Calculated properties

We ran MACE-MPA-0 (machine-learned potential) on ordered Mg₀.₅Zn₀.₅Al₂S₄ (F4̄3m, #216) and found that its compression modulus is 91 GPa.
When SnHfSi₂O₈ (I4̄m2, #119) ([100]–[001] shear strain: +3%) is calculated with DFT (PBE), the total energy per atom referenced to zero strain is 2.844 meV/atom and the τ is 2.742 GPa.
When an atomically thin sheet of ordered Hf₀.₅Zr₀.₅SnS₄ (same cell size and shape as HfZrSn₂Se₈) is calculated with DFT (PBEsol), the electron affinity is 6.32 eV.
When indium monobismuthide (P6₃/mmc, #194) is calculated with DFT (PBEsol), the avg. Fermi velocity vF is 7.789 10⁵ m/s.
We ran DFT (PBEsol) on SnMnLa₂O₆ (C2/m, #12) (ε_[100] = -2%, uniaxial) and found that its a is 9.777 angstrom, its cell parameter along the b axis is 5.700 angstrom, its c is 5.728 angstrom, its D_calc is 6.902 g/cm^3, its mean distance to the closest neighbouring atom is 2.124 angstrom and its distance from tin to the closest atom in its first coordination shell is 2.060 angstrom.
We ran WC on Cu₅Ni₃Pt₂ (C2/m, #12) (ε_[100] = +3%, uniaxial) (remark: doubtful) and found that its density of electronic states g(E) within roughly 0.2 eV on either side of the Fermi level is 0.689 states/eV per atom.
We ran DFT (PBE) on AlNaAsI (Fmmm, #69) (ε_biax = +0.5% in the (010) plane) and found that its total energy per atom referenced to zero strain is 0.130 meV/atom and its mean in-plane normal stress in the tension-positive convention is 0.258 GPa.
We ran PET-OMAD-S (machine-learned potential) on AlYSc₄N₆ (C2, #5) and found that its compression modulus is 198 GPa.
We ran r2SCAN meta-GGA on a sheet of Sb2Te3 and found that its in-plane ⟨Y2D⟩ is 61.95 N/m.
When α-caustic soda (ε_[010] = -4.5%, uniaxial) is calculated with DFT (PBE), the mean lateral strain ε_lat is 0.362 %.
When WTiC (R3m) is calculated with DFT-LDA, the density of electronic states g(E) within roughly 0.2 eV on either side of the Fermi level is 0.697 states/eV per atom and the avg. Fermi velocity vF is 2.693 10⁵ m/s.
When Sc3Al2InN6 (Pmm2) is calculated with DFT (PBEsol), the E_form is -1.37 eV/atom.